Computed values

With PBEsol molecular dynamics, we obtain for one impact of a neutral 25 eV H atom on monolayer MoS2 (incident along the normal, on a line that passes 1.44 Å from S at the top and 1.89 Å from S at the top, slab at 0 K) (remark: not checked against measurements; one trajectory, not a mean) a greatest recoil energy of any of the slab's atoms of 0.01 eV.